Calculated properties

Task: estimate the r2SCAN result for a C–Ti defect pair (C_N–Ti_Al) in wurtzite aluminum nitride (ground-state configuration in each charge state) (remark: not checked against measurements).
Answer: lowest principal value of the elastic dipole (positive if it expands the crystal) (charge -1, Fermi level at the valence band top) 2.6 eV, middle principal value of the elastic dipole (positive if it expands the crystal) (charge -1, Fermi level at the valence band top) 15.3 eV and highest principal value of the elastic dipole (positive if it expands the crystal) (charge -1, Fermi level at the valence band top) 17.6 eV